Compound	Space group	System	Functional	Remark	²⁷Al isotropic hyperfine coupling constant [MHz]	²⁷Al dipolar hyperfine coupling b (A_∥ = a_iso + 2b) [MHz]
wurtzite AlN	#186	boron–calcium complex (B_Al–Ca_Al), charge +1, spin 1, about C1 symmetry, nucleus: Al with 4 N at 1.86 to 1.91 Å, 4.52 Å from the atom with the most spin	HSE	the isotropic part lacks core polarization	-14.0	0.50
alpha-Al2O3	-	gallium–yttrium complex (Ga_Al–Y_Al), charge +1, spin 1/2, about C1 symmetry, nucleus: Al with 6 O at 1.83 to 1.95 Å, 1.93 Å from the atom with the most spin	HSE	the isotropic part lacks core polarization	-16.3	1.23